Q: What does DD-r2SCAN give for a vacancy of O in cubic Sc2O3 (Ia-3) (net spin 0 μB at charge 0 and 1 μB at charge -1)?
A: The acceptor ionization energy (0/−1) is 6.02 eV and the (0/−1) charge transition level below the CBM is 0.69 eV.

Task: estimate the HSE06 on r2SCAN geometries result for an additional aluminum atom in the amorphous GeSe matrix (mean over cells' lowest sites) (remark: not checked against measurements; a learned potential made the glass).
Answer: (+3/+1) charge transition level above the VBM 0.20 eV

Task: estimate the DD-RSH-CAM + a hydrogenic model with r2SCAN's band mass result for interstitial Ag in zinc-blende BP (F-43m) (remark: a lower state may be missing; less sure for a partly filled d or f shell; this method missed its lab check).
Answer: (+1/0) charge transition level above the VBM 1.90 eV and donor ionization energy (+1/0) 0.06 eV

Q: What does DFT-HSE06 give for a Ta-on-Ga substitution in gallium aluminum phosphide (GaAl<sub>3</sub>P<sub>4</sub>) (P-43m) (an ordered alloy) (remark: spin-orbit coupling matters here, and is left out; less sure for a partly filled d or f shell)?
A: The (+2/+1) charge transition level above the VBM is 0.58 eV, the (+2/+1) charge transition level below the CBM is 1.72 eV, the (+1/0) charge transition level above the VBM is 1.24 eV and the donor ionization energy (+1/0) is 1.07 eV.

Q: What does DD-r2SCAN give for a Sn-on-Ga substitution next to a Zn-on-Ga substitution in β-Ga<sub>2</sub>O<sub>3</sub> (in its lowest form at each charge) (remark: the pair may not be bound; its two charges lie on unlike sites or axes; not checked against measurements)?
A: The (+2/+1) charge transition level above the VBM is 1.03 eV, the pressure coefficient of ε(+2/+1) − E<sub>V</sub> is -14 meV/GPa and the pressure derivative of the (+2/+1) level depth below the conduction-band minimum is 59 meV/GPa.

Q: What does DFT-r2SCAN give for an Y-on-Al substitution next to an O vacancy in sapphire (Al<sub>2</sub>O<sub>3</sub>) (net spin 0 μB at charge 0 and 1 μB at charge -1) (remark: this method missed its lab check)?
A: The acceptor ionization energy (0/−1) is 6.08 eV and the (0/−1) charge transition level below the CBM is 1.07 eV.

Task: estimate the DFT-r2SCAN result for a Sc-on-Si substitution next to a Si vacancy in 4H-SiC (on the quasi-cubic site of Si and the quasi-cubic site of Si, net spin 2 μB at charge -1 and 3 μB at charge -2, in a metastable form at charge -2) (remark: the same atoms are lower as another defect; the spin is unsure; the pair isn't bound at some charges; this method missed its lab check).
Answer: (−1/−2) charge transition level above the VBM 1.46 eV and (−1/−2) charge transition level below the CBM 1.15 eV

Task: estimate the r2SCAN with HSE06 band edges result for an Ag-on-Ti substitution in rhombohedral BaTiO<sub>3</sub> (R3m) (remark: less sure for a partly filled d or f shell; the host's gap is unsure).
Answer: (−1/−2) charge transition level above the VBM 1.67 eV, (−1/−2) charge transition level below the CBM 2.29 eV, (−2/−3) charge transition level above the VBM 2.17 eV and (−2/−3) charge transition level below the CBM 1.79 eV